First-principles data

crystal & space group & case & functional & remark & result & measured \\
\hline
SrTi2HfO6 & P4/mmm & - & PBEsol & - & formation energy -2.81 eV per atom & - \\
rock-salt RbBr & Fm-3m & - & AM05 & - & orientationally averaged effective hole mass (harmonic average) 1.583 m_e & - \\
Al3NiPtCu & Amm2 & - & r2SCAN & - & volume per atom 13.0 Å3/atom & - \\
Ru2TaN3 & P-6m2 & - & LDA & - & formation energy -0.11 eV per atom & - \\
MoWS2Te2 & - & nanosheet, ε_biax = +4.8% in plane & PBEsol & - & VBM depth below vacuum 5.19 eV & - \\
ordered Hf0.5Zr0.5Cl4 & P2 & - & PBE+D3(BJ) & - & formation energy -1.96 eV per atom & - \\
TaScSbP & P-6m2 & - & PBEsol & - & volume per atom 19.2 Å3/atom & - \\
beta-PtO2 & Pnnm & (001) plane strained biaxially by +2.4% & r2SCAN & - & softest optical mode frequency at q = 0 (negative if unstable) 169.5 cm-1 & - \\
ordered Cd0.5Hg0.5S & P-4m2 & - & LDA & - & volume per atom 24.6 Å3/atom & - \\
Al2CoNi2Pt & P4mm & - & WC & doubtful: it includes the strain energy of another functional's geometry & formation energy -0.43 eV per atom & - \\
Al2NP & P-6m2 & at 6 GPa & LDA & - & computed bandgap energy 0.00 eV & - \\
NiCoGe2 & P2_1 & - & LDA & - & formation energy -0.24 eV per atom & - \\
InI & - & nanosheet & LDA & - & computed direct band gap 1.819 eV & - \\
Ni3RuSi8 & Cmmm & - & MACE-MPA-0 (machine-learned potential) & - & formation energy -0.36 eV per atom & - \\
RuTaTe4 & P2/m & - & LDA & - & volume per atom 24.7 Å3/atom & - \\
bcc Fe & Im-3m & - & PBEsol & - & DOS near E_F (about ±0.2 eV) 0.939 states/eV per atom; Fermi velocity averaged over the Fermi surface 4.112 10⁵ m/s; spin polarisation of the electronic states near the Fermi level 46.69 %; isotropic shear modulus μ (Hill approximation) 101.9 GPa; VRH Young's modulus 265.4 GPa; elastic constant C11 320.6 GPa & shear modulus = 82 GPa (α, 293 K), Young's modulus = 206 GPa (293 K), C11 = 233 GPa (single crystal, 293 K) \\
4H-SiC & - & +4.5% biaxial strain parallel to (0001), zero out-of-plane strain & r2SCAN & - & strain energy E_s 73.86 meV atom⁻¹; avg. in-plane stress (+ = tension) 22.99 GPa & - \\
InGaPSb & Pmm2 & - & LDA & - & bulk modulus 62 GPa & - \\
VTaS5 & Pmm2 & - & LDA & - & DOS near E_F (about ±0.2 eV) 0.309 states/eV per atom & - \\
Te3MoO12 & R-3 & - & optB88-vdW & - & computed bandgap energy 1.16 eV & - \\
BaSrNCl & R3m & - & WC & - & computed direct band gap 1.459 eV & - \\
CuAu-ordered In0.5Ga0.5P & - & - & HSE06@PBE & - & computed bandgap energy 1.46 eV & In0.5Ga0.5P (phase not stated): band gap = 1.8 eV \\
K2PtH6 & Fm-3m & - & TPSS & - & effective mass of electrons 0.61 m_e & - \\
TiAl2PbO6 & I-42m & - & LDA & - & volume per atom 9.7 Å3/atom & - \\